[r²SCAN+rVV10] TaCu3Te2Se2 [Cmm2, no. 35], (110) face: ionization potential (IP) = 4.6 eV
[r2SCAN] CaV2O6 [Pbcn]: mean atomic volume = 11 Å^3/atom
[PBEsol] Pd2CaAs [Pnma, no. 62]: mean specific surface energy of the Wulff polyhedron = 1.00 J m-2, percentage of total facet area from the dominant form in the equilibrium morphology = 24 %, equilibrium crystal shape (ECS) flatness = 1.08, elongation of the Wulff shape = 1.15, particle sphericity from the Wulff construction = 0.96, formation energy ΔEf for a 5 nm crystallite = -0.688 eV atom⁻¹
[r2SCAN] Sn2CuPr [Cmcm, no. 63]: formation enthalpy = -0.5 eV atom⁻¹